Calculated properties

[r2SCAN + dilute-defect thermodynamics] Os2Al3 [I4/mmm], Al on Os's site (remark: not checked against measurements; uses lower magnetic states in which it wasn't relaxed): Arrhenius formation energy at 300 °C at exact stoichiometry = 1.33 eV, E_f^eff (300 °C, 0.2 at.% excess Al) = 0.00 eV, E_f^eff (300 °C, 0.2 at.% excess Os) = 2.67 eV
[r2SCAN + dilute-defect thermodynamics] TiSi [Pnma], interstitial Ti, Ti-Ti dumbbell on Ti's site, lowest such form found (remark: not checked against measurements; uses lower magnetic states in which it wasn't relaxed): Arrhenius formation energy at 300 °C at exact stoichiometry = 6.12 eV, E_f^eff (300 °C, 0.2 at.% excess Si) = 7.97 eV, E_f^eff (300 °C, 0.2 at.% excess Ti) = 4.43 eV
[PBEsol + dilute-defect thermodynamics] CuAl [C2/m], Al on Cu's site, site of multiplicity 4 and symmetry m, lowest such form found, cell with β = 125° (remark: not checked against measurements): Arrhenius formation energy at 300 °C at exact stoichiometry = 0.58 eV, E_f^eff (300 °C, 0.2 at.% excess Al) = -0.01 eV, E_f^eff (300 °C, 0.2 at.% excess Cu) = 0.98 eV
[r2SCAN + dilute-defect thermodynamics] Al2Lu [Fd-3m], lutetium interstitial, in an open site, not as a dumbbell, lowest such form found (remark: not checked against measurements): Arrhenius formation energy at 300 °C at exact stoichiometry = 6.36 eV, E_f^eff (300 °C, 0.2 at.% excess Al) = 7.50 eV, E_f^eff (300 °C, 0.2 at.% excess Lu) = 5.22 eV